DFT results

Task: estimate the r²SCAN result for hydrogen interstitial (H_i) in amorphous InGaZnO4 (charge -1, as a hydroxyl whose O is bonded to Ga at 1.89 Å, Zn at 2.14 Å, Zn at 2.43 Å, with the next O 1.9 Å from H) (remark: a learned potential made the glass; this method's wavenumbers just missed their lab check).
Answer: O-H stretching vibration wavenumber without anharmonic correction 3435 cm^-1, d(O–H) 0.980 angstrom and H Bader charge 0.58 e